1. Ti4Ni [I4/m]: SevenNet-0 (machine-learned potential) Voigt–Reuss–Hill shear modulus 22.69 GPa, polycrystalline Young's modulus (Hill) 64.15 GPa, elastic stiffness c11 148.3 GPa, elastic stiffness c12 114.7 GPa, elastic stiffness c13 112.3 GPa, elastic stiffness c33 137.8 GPa
2. BaNbS3 [Pm-3m], +1.5% biaxial strain in the (001) plane, other dimensions held: MS-PBEl calculated electronic band gap 0.0 eV
3. NiAg2CuO4 [P2/m], +1% (001) biaxial strain: PBEsol DOS within ~0.2 eV of EF 0.550 states/eV per atom, spin polarisation of the electronic states near the Fermi level -20.03 %, largest atomic spin magnetic moment 0.445 Bohr magnetons
4. Ba2Mg4CoPt [Amm2], Amm2 order with 67% unlike pairs: r2SCAN net magnetic moment μ 0.2 μB per atom